First-principles data

Task: estimate the MACE-MPA-0 (machine-learned potential) result for the (100) surface of VCo2NiSi2 [Pmn21] (3.6 Å film).
Answer: surface energy per unit area 2.18 J/m²

Task: estimate the r2SCAN+rVV10 result for the (11-20) surface of ZnHgTe2 [R3m, No. 160] (9.0 Å slab).
Answer: surface energy per unit area 0.30 J/m²